First-principles data

Compound	Symmetry	Case	Theory	Remark	Result
c-In2O3	-	Ga on the In site paired with interstitial F, S = 1/2 center of charge 0 and roughly C1 symmetry, on the In site coordinated by 6 O at 2.18 Å on average	r²SCAN on HSE06 geometries	-	net spin on all the F atoms 0.06 electrons; net spin on all the Ga atoms -0.01 electrons; net spin on all the In atoms -0.01 electrons; net spin on all the O atoms 0.96 electrons
zircon-type ZrSiO4	-	F on the O site paired with La on the Zr site, spin-1/2 center with charge +1 and roughly C1 symmetry	PBEsol on HSE06 geometries	the defect's images may have set the spin's place	net spin on all the F atoms 0.00 electrons; net spin on all the La atoms 0.01 electrons; net spin on all the O atoms 1.02 electrons; net spin on all the Si atoms -0.01 electrons; net spin on all the Zr atoms -0.02 electrons
monoclinic ZrO2	P21/c	F on O's site next to Nb on Zr's site, charge 0, spin 1, on the O site with 3 Zr at a mean 2.09 Å, about C1 symmetry	PBEsol on HSE06 geometries	-	net spin on all the F atoms 0.06 electrons; net spin on all the Nb atoms 1.31 electrons; net spin on all the O atoms 0.41 electrons; net spin on all the Zr atoms 0.22 electrons
β-Ga2O3	-	F on the O site paired with Mg on the Ga site, +1 charge state, total spin 1/2, 3-coordinate O site (average O–Ga distance 1.91 Å) and 6-coordinate Ga site (average Ga–O distance 2.00 Å), approximate point group C1	HSE06 hybrid DFT	-	net spin on all the F atoms 0.00 electrons; net spin on all the Ga atoms -0.01 electrons; net spin on all the Mg atoms 0.00 electrons; net spin on all the O atoms 1.02 electrons
quartz (SiO2)	P3221	Zr on the Si site paired with interstitial F, spin-1/2 center with charge 0 and roughly C1 symmetry	PBEsol on HSE06 geometries	-	net spin on all the F atoms 0.26 electrons; net spin on all the O atoms 0.76 electrons; net spin on all the Si atoms -0.01 electrons; net spin on all the Zr atoms -0.01 electrons